low-density amorphous structure of InGaZnO4 at 5.53 grams per cubic centimetre, O atom (bonded to 1 In, 2 Ga and 1 Zn at 1.85 to 2.28 Å), defect-free, quenched sample 3 | r2SCAN with semicore states (remark: such values missed their lab check; a learned potential made the glass) | ¹⁷O quadrupole coupling constant (C_Q): -2.20 MHz